First-principles data

AuAg₇InPb [Pm, no. 6]; PBEsol; mean distance between the lead site and the 12 closest atoms: 3.057 angstrom